Calculated properties

1. Ni2Al3 in P-3m1, interstitial Cl, another low site, Cl takes a site of Ni and pushes that atom out, Cl next to 4 Al, host Ni displaced off the lattice sites, 0.69 Å from the nearest ideal Ni site: r²SCAN vibrational energy ħω of Cl in the fixed host (lowest of three modes) 16 meV, vibrational energy ħω of Cl in the fixed host (middle of three modes) 17 meV, vibrational energy ħω of Cl in the fixed host (highest of three modes) 43 meV